NH3* → NH2* + H* on Mo(110) precovered with 7.1 NH/nm², cell cross-section 1.12 nm^2 by RPBE//rev-vdW-DF2 (remark: not checked against measurements; the layer rearranges into a lower form than its reference; the layer has a lower arrangement that the search missed; the search may have missed a lower arrangement of the layer) => ΔE of reaction with adsorbates at infinite separation -0.66 eV
reaction Ir(acac)(CO)* → Ir(acac)* + CO* on Ir(111), acac: acetylacetonate by r2SCAN+rVV10//rev-vdW-DF2 (remark: this method puts whole depositions too far uphill) => ΔE of reaction with adsorbates at infinite separation -0.18 eV
amorphous SiO2 with a surface OH concentration of 4.1 per nm², reaction O-H* + O-SiH2(NEt2)* → (O)2SiH2* + HNEt2 (later ligand exchange; following O-H* + SiH2(NEt2)2 → O-SiH2(NEt2)* + HNEt2; the grafted Si is bonded to one O of the surface), periodic surface cell, 1.45 nm² by r2SCAN+rVV10 (remark: not checked against measurements; one patch of a glass that a learned potential made) => reaction energy to separated products at the most favorable site found 0.11 eV
AlHF2(a) → AlF2(a) + H(a) on the Al-terminated (110) face of Al3Ti by RPBE//rev-vdW-DF2 (remark: this method puts whole depositions too far uphill) => ΔE of reaction with adsorbates at infinite separation 0.07 eV
amorphous HfO2 with 6.7 OH per nm², reaction O-H* + Ru(tmm)(CO)3 → O-Ru(CO)3(tmm·H)* (Ru(tmm)(CO)3 = tricarbonyl(trimethylenemethane)ruthenium) at a full inhibitor layer of trimethoxy(propyl)silane (bound by Si(nPr)(OMe)3 + H* → SiC5H13O2* + CH4O; 2.5 per nm²), less one molecule per cell,, 1.19 nm² cell by optB88-vdW//r2SCAN+rVV10 (remark: not checked against measurements; one patch of a glass that a learned potential made; other bonds change too) => reaction energy with the products still adsorbed, referenced to the separated reactants -1.06 eV
Ge monolayer on Si(001)-(2×1), bare except at the reaction site, reaction H* + H* → H2(g) (recombinative desorption) at neighbouring atoms of two dimers in one row (Ge-H and Ge-H), periodic surface cell, 2.36 nm² by rev-vdW-DF2//r2SCAN+rVV10 (remark: not checked against measurements; a state with two lone dangling bonds may have a lower, spin-polarized form) => reaction energy including product desorption 0.49 eV, pre-desorption reaction energy (to adsorbed products) 0.42 eV, ΔE_des of the gaseous product 0.07 eV
dissociation of adsorbed Al(N(CH3)2)Cl into adsorbed AlCl and N(CH3)2 on Al-terminated RuAl(100) by RPBE//rev-vdW-DF2 (remark: this method puts whole depositions too far uphill) => ΔE of reaction with adsorbates at infinite separation 0.68 eV
the reaction Co(Cp)* → Co(cyclo[CCHCHCHCH])* + H* on Si-terminated CoSi2(111) precovered with 2.0 Co(Cp) per nm², 1.49 nm² cell by rev-vdW-DF2 (remark: this method puts whole depositions too far uphill) => ΔE of reaction with adsorbates at infinite separation 0.40 eV
Rh(C2H4)(acac)(ads) → Rh(C2H4)(ads) + acac(ads) on Rh(111), acac: acetylacetonate by RPBE//rev-vdW-DF2 (remark: this method puts whole depositions too far uphill) => ΔE of reaction with adsorbates at infinite separation -0.20 eV
Cu(100) with 1.0 I per nm² on its terrace, etch step *CuI + *I → CuI2(g) (the Cu is an adatom, and takes I from the terrace), 1.01 nm² cell by rev-vdW-DF2//r2SCAN+rVV10 (remark: not checked against measurements; its electronic state is in doubt; the open-shell product is less sure) => net reaction energy after product desorption 3.77 eV, energy change on desorption of the gaseous product 3.70 eV
the reaction SiHCl2* → SiCl2* + H* on Ni-terminated δ-Ni2Si(100) (axes b < a < c) by RPBE//rev-vdW-DF2 (remark: not checked against measurements) => ΔE of reaction with adsorbates at infinite separation 0.19 eV
dissociation of adsorbed Ru(cyclo[CH2CHCHCHCHCH]) into Ru* and cyclo[CH2CHCHCHCHCH]* on Ru(10-11) by RPBE//rev-vdW-DF2 (remark: this method puts whole depositions too far uphill) => ΔE of reaction with adsorbates at infinite separation -0.13 eV
bare α-Al2O3(0001), etch step *OH + *OH → *O + H2O(g) (H2O forming from OH and a neighbouring OH; once the site has reacted with 2 HBr), 1.37 nm² cell by rev-vdW-DF2//r2SCAN+rVV10 (remark: not checked against measurements; the initial surface may have a lower form) => ΔEr (final state: separated products) 2.58 eV
amorphous MoO3 surface bearing 4.1 OH groups per square nanometer, a model of the native oxide on Mo metal, reaction O-[C3H9Si]* + HfCl4 → O-HfCl3* + [C3H9Si]Cl at a full inhibitor layer of (dimethylamino)trimethylsilane (bound by SiMe3(NMe2) + H* → SiC3H9* + C2H7N; 2.7 per nm²), simulation cell cross-section 1.46 nm² by HSE06-D3(BJ)//r2SCAN+rVV10 (remark: not checked against measurements; one patch of a glass that a learned potential made) => reaction energy with the products still adsorbed, referenced to the separated reactants 0.61 eV, energy of the separated products relative to the separated reactants 0.26 eV
dissociation of adsorbed O2 into 2 adsorbed O atoms on Al/Co-terminated CoAl(110) by RPBE//rev-vdW-DF2 (remark: not checked against measurements) => ΔE of reaction with adsorbates at infinite separation -3.93 eV
elementary step *Ti(NH2)Cl2 → *Ti(HCl)(NH)Cl on the N/Ti-terminated (100) surface of TiN by RPBE//rev-vdW-DF2 (remark: this method puts whole depositions too far uphill) => ΔE of reaction with adsorbates at infinite separation 2.25 eV
otherwise hydrogen-covered Si0.75Ge0.25(001)-(2×1) surface, epitaxially strained to the Si lattice parameter (−1.0%), reaction Cl* + H* → HCl(g) (recombinative desorption) at the two atoms of one dimer (Si-Cl and Si-H), periodic surface cell, 2.36 nm² by r2SCAN+rVV10 (remark: not checked against measurements; one random arrangement of the alloy) => reaction energy including product desorption 3.04 eV, pre-desorption reaction energy (to adsorbed products) 2.80 eV, ΔE_des of the gaseous product 0.24 eV
CH2N(a) → HCN(a) + H(a) on the Si-terminated (110) face of Mo3Si by RPBE//rev-vdW-DF2 (remark: not checked against measurements) => ΔE of reaction with adsorbates at infinite separation 0.82 eV
hydroxylated monoclinic ZrO2(-111), with 4.5 bridging OH per nm², reaction Ru(tmm)(CO)3 → Ru(tmm)(CO)2* + CO (Ru(tmm)(CO)3 = tricarbonyl(trimethylenemethane)ruthenium) at a full inhibitor layer of aniline (bound by aniline + OH* → C6H6N* + H2O; 2.3 per nm²), less one molecule per cell,, 1.33 nm² cell by ωB97M-V//r2SCAN+rVV10 (remark: not checked against measurements) => reaction energy with the products still adsorbed, referenced to the separated reactants -0.07 eV, energy of the separated products relative to the separated reactants -0.14 eV
AlCl3I(a) → AlCl3(a) + I(a) on the Al-terminated (110) face of Al3Ta by optB88-vdW//rev-vdW-DF2 (remark: this method puts whole depositions too far uphill) => ΔE of reaction with adsorbates at infinite separation -0.87 eV
the reaction CH2CH2I* → C2H4* + I* on Ni(111) by r2SCAN+rVV10//rev-vdW-DF2 (remark: not checked against measurements) => ΔE of reaction with adsorbates at infinite separation -2.45 eV
amorphous SiBCN with 8 at.% H (Si28B24N54C8H10 model), reaction Si-C + NH3 → Si-NH2 + H-C of one molecule with one Si-C bond, attack on Si bonded to 3 N and 1 C, cleaving one typical 1.82 Å bond to C that carries 2 B and 2 Si, at 104°, 111° and 119° to that bond by PBE0-D3(BJ) on r2SCAN+rVV10 geometries (remark: the same calculation in r2SCAN+rVV10 missed its lab check on reaction energies; the glass is a bond-switching model; other bonds change too; this glass's gap and easiest reactions may be those of defects) => energy of reaction from the separated gas molecule and glass, negative when energetically favored 6.10 eV
amorphous Si3N4 with 4.3 NH2 and 4.3 NH per nm², reaction W(CO)6 → WC6O6* (in which the surface's Si-N bond parts), 1.16 nm² cell by ωB97M-V//r2SCAN+rVV10 (remark: not checked against measurements; its edge-sharing tetrahedra may be unusually reactive; one patch of a glass that a learned potential made; the slab has a lower form) => reaction energy with the products still adsorbed, referenced to the separated reactants -0.91 eV
dissociation of adsorbed CH3CH2CH3 into adsorbed CH3CH2CH2 and H on the Ni/Si-terminated NiSi(111) surface by optB88-vdW//rev-vdW-DF2 (remark: not checked against measurements) => ΔE of reaction with adsorbates at infinite separation -0.85 eV
Si28B6P4O75 model of BPSG with three B and two P for every 14 Si, reaction B-O + H2 → B-H + H-O of one molecule with one B-O bond, one representative 1.35 Å B–O bond in a 149° B–O–Si linkage, with 3 O ligands on the attacked B and 1 B and 1 Si on the leaving O by rev-vdW-DF2 on r2SCAN+rVV10 geometries (remark: the same calculation in r2SCAN+rVV10 missed its lab check on reaction energies; the glass is a bond-switching model; the attacked bond doesn't fully break) => energy of reaction from the separated gas molecule and glass, negative when energetically favored 0.72 eV
bare Pd(111), etch step XeF2(g) → F (on 3 Pd) + XeF (on 1 Pd) (XeF2 breaking its Xe-F bond), 1.05 nm² cell by RPBE//r2SCAN+rVV10 (remark: not checked against measurements; its electronic state is in doubt) => product energy with respect to the separated reactants -0.63 eV
the reaction Mo(NH)Cl4* → Mo(NH)Cl3* + Cl* on Mo/N-terminated β-Mo2N(001) by RPBE//rev-vdW-DF2 (remark: this method puts whole depositions too far uphill; the program warned about an electronic state) => ΔE of reaction with adsorbates at infinite separation -0.53 eV
CH3C(CH2)CH3 ligand detachment from Sc(CH3C(CH2)CH3)Br2* to give ScBr2* and CH3C(CH2)CH3* on the Al/Sc termination of Al3Sc(111) by r2SCAN+rVV10//rev-vdW-DF2 (remark: this method puts whole depositions too far uphill) => ΔE of reaction with adsorbates at infinite separation 0.47 eV
clean Si(001)-2×1, strained by −3.0% in its plane, with its top layer of Bi, reaction 2 Bi (top layer) → Bi2(g) + a dimer vacancy (desorption of a group V dimer) at the two atoms of one dimer (bare Bi and bare Bi), periodic surface cell, 2.22 nm² by rev-vdW-DF2//r2SCAN+rVV10 (remark: not checked against measurements; for the first to leave a perfect terrace; its electronic state is in doubt) => reaction energy including product desorption 1.79 eV
Si3H8* → SiH3SiH2* + SiH3* on Si-terminated NiSi2(111) by RPBE//rev-vdW-DF2 (remark: not checked against measurements) => ΔE of reaction with adsorbates at infinite separation -0.93 eV
GaN(0001), with three Cl for every four top Ga atoms, etch step *GaCl2 + HF(g) → *GaCl2-F + H (on 1 N) (HF splitting its H-F bond), 1.05 nm² cell by HSE06-D3(BJ)//r2SCAN+rVV10 (remark: not checked against measurements; other bonds change too; the polar slab has an unscreened field; the product isn't quite the equation's) => product energy with respect to the separated reactants 0.54 eV
the reaction Ta(NH2)Cl5* → TaCl5* + NH2* on N-terminated ε-TaN(10-11) by optB88-vdW//rev-vdW-DF2 (remark: this method puts whole depositions too far uphill) => ΔE of reaction with adsorbates at infinite separation -2.51 eV